Computed values

- tetragonal Ti6IrCo (I4/mmm): GAM density of states within about 0.2 eV of the Fermi energy 1.174 states/eV per atom, spin polarization P close to the Fermi level -1.42 %, largest atomic spin magnetic moment 1.152 μB
- HfAgGe2 (P4/nmm): WC density of states within about 0.2 eV of the Fermi energy 0.410 states/eV per atom